Simulation summary

## Zr diffusion along the [1-100] symmetric tilt boundary with a (11-22) boundary plane in hcp Ru
PBEsol results
remark: the same calculation in r2SCAN missed its lab check
E_segr vs the solute in its ground-state site in bulk Ru (<0 = bound): -0.61 eV